Calculated properties

Calculations on a surface Zn atom (bonded to 3 O, and to O of the adsorbate; 1.6 Å below the adsorbate-free surface's top heavy atom) beside intact adsorbed iPrOH on pristine surface of amorphous InGaZnO4 (coverage 0.86 per nm²) with PBEsol ΔSCF on r²SCAN+rVV10 geometries (remark: its lab check passed, but had no case like this; one small patch, and a learned potential made the glass; its calibration, in a metal, may not carry over) yield a Zn 2p3/2 binding energy (referenced to the vacuum level of the adsorbate-free surface, calibrated to one measured line) of 1027.31 eV.